Simulation summary

Within r2SCANh, Cs₂PdSeTe (Imm2) is found to have a calculated largest spacing between adjacent energy levels near the Fermi level of 1.694 eV and a calculated occupied-unoccupied gap of 1.694 eV.

Within hybrid DFT (HSE06), Ru_{Rh} in KRhTe₂ (P-3m1) (1 of 9 replaced) (remark: doubtful: the moment doesn't fit the electron count, so bands are partly filled on this k-mesh) is found to have a calculated largest spacing between adjacent energy levels near the Fermi level of 0.940 eV, a calculated occupied-unoccupied gap of 0.000 eV, a total spin magnetic moment of the cell of 0.500 μB and a maximum site-projected spin moment of 0.155 μB.

A neutral H vacancy in Li4HF3 (Pm-3m) (32-atom cell) was studied in evGW0@r2SCAN (remark: doubtful), where its calculated largest spacing between adjacent energy levels near the Fermi level equals 4.838 eV.

Within RS-DDH, K₂MgH₄Cr₂O₁₀ (P-1) is found to have a calculated largest spacing between adjacent energy levels near the Fermi level of 6.143 eV and a calculated occupied-unoccupied gap of 6.143 eV.

Bi_{S} in silver thioarsenate (Ag₃AsS₄) (I-42m) (1 of 32 replaced) was studied in DSH, where its calculated largest spacing between adjacent energy levels near the Fermi level equals 1.148 eV, its calculated occupied-unoccupied gap equals 1.148 eV, its total spin magnetic moment of the cell equals 1 μB and its maximum site-projected spin moment equals 0.346 μB.

Eu_{La} in NaLaS₂O₈ (P-1) (1 of 4 replaced) was studied in HISS (remark: doubtful), where its calculated largest spacing between adjacent energy levels near the Fermi level equals 3.920 eV.

Within hybrid DFT (HSE06), neutral Vac_{F} in silver(I) fluoride (AgF) (P6₃/mmc) (periodic cell with 36 atoms) is found to have a calculated largest spacing between adjacent energy levels near the Fermi level of 1.075 eV and a calculated occupied-unoccupied gap of 0.000 eV. Measurements on undoped AgF (rocksalt, Fm-3m) find a band gap of 2.8 eV (indirect).

Within DFT-PBEsol, neutral Zn_{Cd} in ordered Zn₀.₂₅Cd₀.₇₅Se (P-43m) (periodic cell with 32 atoms) is found to have a calculated largest spacing between adjacent energy levels near the Fermi level of 0.605 eV and a calculated occupied-unoccupied gap of 0.605 eV.